r²SCAN predicts that monoclinic MgAg3Zn (C2/c) has a mean net atomic charge of Mg from Bader analysis of 1.58 e, a mean net atomic charge of Ag from Bader analysis of -0.54 e and a mean net atomic charge of Zn from Bader analysis of 0.04 e.
r²SCAN predicts that Sr2H3F (Pmc21) has a mean net atomic charge of Sr from Bader analysis of 1.54 e, a mean net atomic charge of H from Bader analysis of -0.73 e and a mean net atomic charge of F from Bader analysis of -0.88 e.